DFT results

PdTiMoSe6, sheet by DFT-PBE -> average DOS within approximately ±0.2 eV of the Fermi level 0.207 states/eV per atom
lithium niobium selenide (LiNbSe3) (R3c) by WC (remark: doubtful: it includes the strain energy of another functional's geometry) -> formation energy per atom -0.8 eV/atom
simple cubic Sn, 1 GPa by DFT-r2SCAN -> bulk elastic modulus 58 GPa [measured: Sn (β, I41/amd) at ambient pressure: bulk modulus = 58.2 GPa (293 K)]
MnRu2Al (I4/mmm), -1% biaxial strain in the (001) plane by PET-OMat-S (machine-learned potential) -> volume 13 Å³ per atom
titanium tantalum niobium carbide (TiTa2NbC4) (Cm) by DFT-PBEsol -> shortest Ti–neighbor distance in the first coordination shell 2.185 Å, distance from titanium to the furthest atom in its first coordination sphere 2.192 Å
copper indium gallium selenide (Cu3In2GaSe6) (P-4m2), (001) in-plane biaxial strain of +0.5% by PBE0 -> calculated smallest direct gap 1.400 eV
F2O5Sr3V2 (I4/mmm) by PBE+U -> volume 14 Å³ per atom
HgBe3S2Te2 (P3m1) by PET-OMat-S (machine-learned potential) -> isotropic shear modulus μ (Hill approximation) 30.49 GPa, Young's modulus E in the Hill approximation 78.08 GPa, C11 94.35 GPa, C12 42.23 GPa, C13 30.48 GPa, C33 142.9 GPa